Computed values

## clean (001)-oriented C54 TiSi2 surface, surface Ti atom (bonded to 8 Si, and to N of the adsorbate; 0.1 Å above the adsorbate-free surface's top heavy atom; one of 2 alike) beside reacted TiCp(NMe2)3 (split into C6H18N3Ti (on Si and Ti) and C5H5 (on Ti)), surface coverage 0.64 nm⁻²
r²SCAN+rVV10 results
remark: the thin slab distorts; the surface is metastable, as it has a lower form; other products may be lower
shortest Ti–Si bond: 2.64 angstrom
longest Ti–Si bond: 2.91 angstrom
Ti(surface)-N(adsorbate) bond distance: 2.13 angstrom